Computed values

We ran PBE0-D3(BJ)/SMD//B3LYP-D4 on Ga–As bond cleavage in Ga(OH)$_2$(H$_2$O)-AsH$_2$ (a cluster model of GaAs) by HCl in aqueous solution (pathway with the new ligand coordinating to the metal first, 3 additional explicit waters, preformed etchant complex at 1 mol/L) (remark: this method missed its lab check; the metal has fewer neighbors than in many solids, so may react far more easily than its film; the metal may hold too few waters; ωB97M-V's barriers on metals are below measured ones) and found that its activation free energy at 25 °C (largest rise from the reactants or any earlier minimum) is 71.7 kJ mol⁻¹ and its log10 of the pseudo-first-order Eyring rate constant per bond in s⁻¹ at 25 °C and 1 mol/L preassociated etchant is 0.2.
We ran DLPNO-CCSD(T)/CBS//B3LYP-D4 plus ωB97M-V/SMD solvation on the aqueous cleavage of the Si-H bond of SiH(NH2)2-H (a cluster model of hydrogen-rich nitride or polysilazane) by OH⁻ (3 further explicit waters, etchant at 1 mol/L, associative path) (remark: this method missed its lab check) and found that its activation free energy at 25 °C (largest rise from the reactants or any earlier minimum) is 62.7 kJ mol⁻¹ and its log10 k (Eyring, per bond, k in s⁻¹, 25 °C, 1 M etchant) is 1.8.
We ran r2SCAN-D4/SMD//B3LYP-D4 on Ge–O bond cleavage in Ge(OH)F$_2$-OSiH$_3$ (a cluster model of SiGe oxide) by HF and H$_3$O⁺ in aqueous solution (associative mechanism, not the lowest pathway located, 3 additional explicit waters, preformed etchant complex at 1 mol/L) (remark: this method missed its lab check; rough, as a constrained structure stands in for a saddle) and found that its activation free energy at 25 °C (largest rise from the reactants or any earlier minimum) is 53.8 kJ mol⁻¹.
When the wet chemical oxidation of the Si-Si bond of SiF$_3$-SiH$_3$ (Si cluster model) with aqueous H$_2$SO$_5$ (1 mol dm⁻³ preassociated etchant, 3 further water molecules treated explicitly, oxidation in more than one elementary step) is calculated with LC-ωPBE-D3(BJ)/SMD//B3LYP-D4 (remark: this method missed its lab check), the activation free energy at 25 °C (largest rise from the reactants or any earlier minimum) is 87.4 kJ mol⁻¹ and the log10 of the pseudo-first-order Eyring rate constant per bond in s⁻¹ at 25 °C and 1 mol/L preassociated etchant is -2.5.
When hydrolytic cleavage of the zirconium–oxygen bond of the ZrO$_2$ model compound Zr(OH)$_3$-OZr(OH)$_3$ by H$_3$O⁺ in aqueous acid (hydrolytic pathway, 1 M etchant, 4 added explicit waters) is calculated with r2SCAN-D4/SMD//B3LYP-D4 (remark: this method missed its lab check; the metal has fewer neighbors than in many solids, so may react far more easily than its film; the metal may hold too few waters; ωB97M-V's barriers on metals are below measured ones; forms with a further bridge, which can be much lower, were left out), the activation free energy at 25 °C (largest rise from the reactants or any earlier minimum) is 47.9 kJ mol⁻¹ and the log10 k (Eyring, per bond, k in s⁻¹, 25 °C, 1 M etchant) is 4.4.
When wet-chemical oxidation of the Si-Si bond in the silicon model cluster SiH$_3$-SiH$_3$ by aqueous HO$_2$⁻ (no further explicit waters, etchant at 1 mol/L, an alternative to the lowest path found, multistep oxidation) is calculated with PBE0-D3(BJ)/SMD//B3LYP-D4 (remark: this method missed its lab check; with so few waters the barrier may be far off), the activation free energy at 25 °C (largest rise from the reactants or any earlier minimum) is 31.5 kJ mol⁻¹.
When the splitting of the germanium model compound GeH$_2$(GeH$_3$)-GeH$_3$ at the Ge-Ge bond by the OH⁻ anion in water (without additional explicit water molecules, etchant 1 mol L⁻¹, associative route) is calculated with ωB97M-V/C-PCM//B3LYP-D4 (remark: this method missed its lab check; with so few waters the barrier may be far off; ωB97M-V's barriers for Ge and SiGe are far above those from measured etch rates), the activation free energy at 25 °C (largest rise from the reactants or any earlier minimum) is 50.7 kJ mol⁻¹ and the log10 k (Eyring, per bond, k in s⁻¹, 25 °C, 1 M etchant) is 3.9.
When the aqueous cleavage of the Si-N bond of SiCl(OH)2-NHSiH3 (a cluster model of nitride with leftover Cl) by OH⁻ with N(CH3)4⁺ (3 further explicit waters, etchant at 1 mol/L, its parts already together, an alternative to the lowest path found, associative path) is calculated with ωB97M-V/C-PCM//B3LYP-D4 (remark: this method missed its lab check; ωB97M-V's Si-N barriers are far below those from measured etch rates), the activation free energy at 25 °C (largest rise from the reactants or any earlier minimum) is 75.1 kJ mol⁻¹.
We ran r2SCAN-D4/SMD//B3LYP-D4 on the aqueous cleavage of the Si-Si bond of Si(SiH3)(OH)2-SiH3 (a cluster model of silicon) by OH⁻ (1 further explicit water, etchant at 1 mol/L, associative path) (remark: this method missed its lab check; with so few waters the barrier may be far off) and found that its activation free energy at 25 °C (largest rise from the reactants or any earlier minimum) is 43.6 kJ mol⁻¹ and its log10 k (Eyring, per bond, k in s⁻¹, 25 °C, 1 M etchant) is 5.2.
We ran ωB97M-V/C-PCM//B3LYP-D4 on the cleavage of the Mo–O bond by aqueous HF$_2$⁻ in the MoO$_2$(OH)-OMoO$_2$OH cluster model of MoO$_3$ (alternative path (not the lowest found) with the incoming ligand adding to the metal first, 2 extra explicit waters, 1 M etchant) (remark: this method missed its lab check; the metal has fewer neighbors than in many solids, so may react far more easily than its film; the metal may hold too few waters; ωB97M-V's barriers on metals are below measured ones; forms with a further bridge, which can be much lower, were left out) and found that its activation free energy at 25 °C (largest rise from the reactants or any earlier minimum) is 48.7 kJ mol⁻¹.
We ran r2SCAN-D4/SMD//B3LYP-D4 on the aqueous-phase oxidation of SiH(SiH$_3$)$_2$-SiH$_3$ (a model cluster for silicon) by HO$_2$⁻ at the Si-Si bond (oxidation via a stepwise pathway, no additional explicit solvent water, etchant at 1 M) (remark: this method missed its lab check; with so few waters the barrier may be far off) and found that its activation free energy at 25 °C (largest rise from the reactants or any earlier minimum) is 21.3 kJ mol⁻¹ and its log10 k (Eyring, per bond, k in s⁻¹, 25 °C, 1 M etchant) is 9.1.
When the aqueous oxidation of the Si-Si bond of SiF3-Si(SiH3)2GeH3 (a cluster model of SiGe) by HO2⁻ (3 further explicit waters, etchant at 1 mol/L, multistep oxidation) is calculated with PBE0-D3(BJ)/SMD//B3LYP-D4 (remark: this method missed its lab check), the activation free energy at 25 °C (largest rise from the reactants or any earlier minimum) is 30.5 kJ mol⁻¹ and the log10 k (Eyring, per bond, k in s⁻¹, 25 °C, 1 M etchant) is 7.5.
When the reaction in which NH$_3$ cleaves the Ti–N bond of Ti(OH)$_3$-NHTi(OH)$_3$, a model fragment of an oxidised titanium nitride surface, in an aqueous medium (3 additional explicit water molecules, 1 M etchant, pathway in which the metal first binds the incoming group) is calculated with LC-ωPBE-D3(BJ)/SMD//B3LYP-D4 (remark: this method missed its lab check; the metal has fewer neighbors than in many solids, so may react far more easily than its film; the metal may hold too few waters; ωB97M-V's barriers on metals are below measured ones; forms with a further bridge, which can be much lower, were left out), the activation free energy at 25 °C (largest rise from the reactants or any earlier minimum) is 35.2 kJ mol⁻¹ and the log10 k (Eyring, per bond, k in s⁻¹, 25 °C, 1 M etchant) is 6.6.
When Si–Si bond rupture in aqueous medium with HF$_2$⁻ as the etching species (silicon represented by the cluster SiH$_2$(SiH$_3$)–SiH$_3$) (2 extra explicit H2O, [etchant] = 1 M, associative pathway) is calculated with DLPNO-CCSD(T)/CBS//B3LYP-D4 plus ωB97M-V/SMD solvation (remark: this method missed its lab check), the activation free energy at 25 °C (largest rise from the reactants or any earlier minimum) is 113.0 kJ mol⁻¹ and the log10 k (Eyring, per bond, k in s⁻¹, 25 °C, 1 M etchant) is -7.0.
When hydrolytic cleavage of the indium–phosphorus bond of the InP model compound In(OH)$_2$(H$_2$O)-PH$_2$ by H$_3$O⁺ in aqueous acid (1 extra explicit H2O, 1 M etchant, hydrolysis) is calculated with ωB97M-V/SMD//B3LYP-D4 (remark: this method missed its lab check; the metal has fewer neighbors than in many solids, so may react far more easily than its film; the metal may hold too few waters; with so few waters the barrier may be far off; ωB97M-V's barriers on metals are below measured ones), the activation free energy at 25 °C (largest rise from the reactants or any earlier minimum) is 111.6 kJ mol⁻¹ and the log10 k (Eyring, per bond, k in s⁻¹, 25 °C, 1 M etchant) is -6.8.
We ran LC-ωPBE-D3(BJ)/SMD//B3LYP-D4 on Ge–O bond cleavage in GeCl(OH)$_2$-OGeH$_3$ (a cluster model of GeO$_2$) by H$_3$PO$_4$ in aqueous solution (3 extra explicit H2O, [etchant] = 1 M, associative pathway) (remark: this method missed its lab check) and found that its activation free energy at 25 °C (largest rise from the reactants or any earlier minimum) is 28.4 kJ mol⁻¹ and its log10 k (Eyring, per bond, k in s⁻¹, 25 °C, 1 M etchant) is 7.8.
When the reaction in which H$_3$PO$_4$ cleaves the Sn–N bond of Sn(OH)$_3$-NHSn(OH)$_3$, a model fragment of an oxidised tin nitride surface, in an aqueous medium (3 additional explicit water molecules, 1 M etchant, pathway in which the metal first binds the incoming group) is calculated with r2SCAN-D4/SMD//B3LYP-D4 (remark: this method missed its lab check; rough, as its top isn't a saddle; the metal has fewer neighbors than in many solids, so may react far more easily than its film; the metal may hold too few waters; ωB97M-V's barriers on metals are below measured ones; forms with a further bridge, which can be much lower, were left out), the activation free energy at 25 °C (largest rise from the reactants or any earlier minimum) is 72.3 kJ mol⁻¹ and the log10 k (Eyring, per bond, k in s⁻¹, 25 °C, 1 M etchant) is 0.1.
When the two-HF pathway for Si–N cleavage of the silicon nitride model cluster Si(NH$_2$)F$_2$-NHSiH$_3$ in water (with 3 extra water molecules treated explicitly, 1 mol L⁻¹ preassembled etchant, via an associative pathway) is calculated with PBE0-D3(BJ)/SMD//B3LYP-D4 (remark: this method missed its lab check; probably overstates the barrier, as another protonated group would leave first; rough, as its top isn't a saddle; ωB97M-V's Si-N barriers are far below those from measured etch rates), the activation free energy at 25 °C (largest rise from the reactants or any earlier minimum) is 48.1 kJ mol⁻¹ and the log10 of the pseudo-first-order Eyring rate constant per bond in s⁻¹ at 25 °C and 1 mol/L preassociated etchant is 4.4.
When the H$_3$O⁺-promoted hydrolysis of the Si–N bond of the Si3N4 model cluster Si(NH$_2$)(OH)$_2$-NH$_2$ in water (etchant conc. 1 M, 3 added explicit waters, 2nd alternate to the lowest path located, associative type) is calculated with PBE0-D3(BJ)/SMD//B3LYP-D4 (remark: this method missed its lab check; ωB97M-V's Si-N barriers are far below those from measured etch rates), the activation free energy at 25 °C (largest rise from the reactants or any earlier minimum) is 32.9 kJ mol⁻¹.
When cleavage of Ga-N in Ga(OH)$_2$(H$_2$O)-NHGa(OH)$_2$(H$_2$O) by HOOC-COOH in water, Ga(OH)$_2$(H$_2$O)-NHGa(OH)$_2$(H$_2$O) being a cluster model of GaN (3 additional explicit water molecules, 1 M etchant, pathway in which the metal first binds the incoming group) is calculated with LC-ωPBE-D3(BJ)/SMD//B3LYP-D4 (remark: this method missed its lab check; rough, as its top isn't a saddle; the metal has fewer neighbors than in many solids, so may react far more easily than its film; the metal may hold too few waters; ωB97M-V's barriers on metals are below measured ones; forms with a further bridge, which can be much lower, were left out), the activation free energy at 25 °C (largest rise from the reactants or any earlier minimum) is 80.4 kJ mol⁻¹ and the log10 k (Eyring, per bond, k in s⁻¹, 25 °C, 1 M etchant) is -1.3.
We ran r2SCAN-D4/SMD//B3LYP-D4 on the aqueous cleavage of the Si-H bond of Si-H on the dimer of a nine-atom cage cut from Si(100) and capped with H (a cluster model of silicon) by water (helped by NH3) (3 further explicit waters, etchant at 1 mol/L, associative path) (remark: this method missed its lab check) and found that its activation free energy at 25 °C (largest rise from the reactants or any earlier minimum) is 90.0 kJ mol⁻¹ and its log10 k (Eyring, per bond, k in s⁻¹, 25 °C, 1 M etchant) is -3.0.
When the aqueous oxidation of the Ge-Ge bond of GeH(OH)2-GeH3 (a cluster model of germanium) by H2SO5 (3 further explicit waters, etchant at 1 mol/L, its parts already together, an alternative to the lowest path found, multistep oxidation) is calculated with r2SCAN-D4/SMD//B3LYP-D4 (remark: this method missed its lab check; ωB97M-V's barriers for Ge and SiGe are far above those from measured etch rates), the activation free energy at 25 °C (largest rise from the reactants or any earlier minimum) is 48.4 kJ mol⁻¹.
We ran ωB97M-V/C-PCM//B3LYP-D4 on the aqueous cleavage of the Si-O bond of Si(OH)-O at a bridgehead of the cage Si(OSiH2O)3SiH (a cluster model of SiO2) by water (3 further explicit waters, in pure water, an alternative to the lowest path found, associative path) (remark: this method missed its lab check; rough, as a constrained structure stands in for a saddle) and found that its activation free energy at 25 °C (largest rise from the reactants or any earlier minimum) is 106.0 kJ mol⁻¹.
We ran LC-ωPBE-D3(BJ)/SMD//B3LYP-D4 on Si–O bond cleavage in Si(OH)$_2$F-OSiH$_3$ (a cluster model of SiO$_2$) by HF in aqueous solution (1 extra explicit H2O, 1 M etchant, associative mechanism) (remark: this method missed its lab check) and found that its activation free energy at 25 °C (largest rise from the reactants or any earlier minimum) is 60.1 kJ mol⁻¹ and its log10 k (Eyring, per bond, k in s⁻¹, 25 °C, 1 M etchant) is 2.3.